Within CCSD(T)//PBE0-D3(BJ), the gas-phase reaction SnMeCl3 → SnMeCl2 + Cl is found to have a bond dissociation enthalpy (BDE) at 298 K of 366.8 kJ/mol.
Within PBE0-D3(BJ), the gas-phase reaction WCl(OiPr)5 → W(OiPr)5 + Cl is found to have a bond dissociation enthalpy (BDE) at 298 K of 346.4 kJ/mol and a ΔS(298 K, 1 bar) for the reaction of 154 J/(mol K).
the gas-phase reaction SiH3(NSi2H6) → SiH2(NSi2H6) + H (NSi2H6: disilylamido) was studied in PBE0-D3(BJ), where its bond dissociation enthalpy (BDE) at 298 K equals 362.3 kJ/mol and its ΔS(298 K, 1 bar) for the reaction equals 131 J/(mol K).
the gas-phase reaction GaH2Et → GaHEt + H was studied in ωB97M(2)//PBE0-D3(BJ) (remark: not checked against measurements), where its bond dissociation enthalpy (BDE) at 298 K equals 337.7 kJ/mol.
Within PBE0-D3(BJ), the gas-phase reaction Ir(iPr-amd)(C2H4)2 → Ir(C2H4)2 + iPr-amd (iPr-amd: N,N'-diisopropylacetamidinato) (remark: not checked against measurements) is found to have a bond dissociation enthalpy (BDE) at 298 K of 326.2 kJ/mol and a ΔS(298 K, 1 bar) for the reaction of 221 J/(mol K).
the gas-phase reaction Si(NMe2)3(NiPr2) → Si(NMe2)3 + NiPr2 was studied in r2SCAN-D4//PBE0-D3(BJ) (remark: not checked against measurements), where its bond dissociation enthalpy (BDE) at 298 K equals 348.7 kJ/mol.
the gas-phase reaction ZnMeEt → ZnEt + Me was studied in CCSD(T)//PBE0-D3(BJ) (remark: the same calculation in ωB97M-V missed its lab check), where its bond dissociation enthalpy (BDE) at 298 K equals 313.8 kJ/mol.
Within CCSD(T)//PBE0-D3(BJ), the gas-phase reaction SiF3(Me-amd) → SiF2(Me-amd) + F (Me-amd: N,N'-dimethylacetamidinato) is found to have a bond dissociation enthalpy (BDE) at 298 K of 677.1 kJ/mol.
Within PBE0-D3(BJ), the gas-phase reaction ZrHCl3 → ZrCl3 + H (remark: not checked against measurements) is found to have a bond dissociation enthalpy (BDE) at 298 K of 277.1 kJ/mol and a ΔS(298 K, 1 bar) for the reaction of 111 J/(mol K).
the gas-phase reaction TaCl4(OCH2CF3) → TaCl4 + OCH2CF3 was studied in ωB97M-V//PBE0-D3(BJ) in PySCF (remark: not checked against measurements; unsure, as CCSD(T) disagrees), where its bond dissociation enthalpy (BDE) at 298 K equals 373.7 kJ/mol.
the gas-phase reaction Bi(NMe2) → Bi + NMe2 was studied in CCSD(T)//PBE0-D3(BJ) (remark: not checked against measurements; a ground state's spin is unsure), where its bond dissociation enthalpy (BDE) at 298 K equals 141.6 kJ/mol.
Within PBE0-D3(BJ), the gas-phase reaction AsMe2(NMe2) → AsMe2 + NMe2 (remark: not checked against measurements) is found to have a bond dissociation enthalpy (BDE) at 298 K of 227.5 kJ/mol and a ΔS(298 K, 1 bar) for the reaction of 187 J/(mol K).
the gas-phase reaction AlCl2(OCH2CF3) → AlCl2 + OCH2CF3 was studied in CCSD(T)//PBE0-D3(BJ) (remark: not checked against measurements), where its bond dissociation enthalpy (BDE) at 298 K equals 497.7 kJ/mol.
the gas-phase reaction CoCp(CO)2 → CoCp(CO) + CO was studied in CCSD(T)//PBE0-D3(BJ) (remark: a large T1 diagnostic), where its bond dissociation enthalpy (BDE) at 298 K equals 177.3 kJ/mol.
Within r2SCAN-D4//PBE0-D3(BJ), the gas-phase reaction AlCl(NH2)2 → AlCl(NH2) + NH2 (remark: not checked against measurements) is found to have a bond dissociation enthalpy (BDE) at 298 K of 422.7 kJ/mol.
the gas-phase reaction TeMe(iPr) → TeMe + iPr was studied in PBE0-D3(BJ) (remark: spin-orbit coupling is treated only roughly), where its bond dissociation enthalpy (BDE) at 298 K equals 195.1 kJ/mol and its ΔS(298 K, 1 bar) for the reaction equals 172 J/(mol K).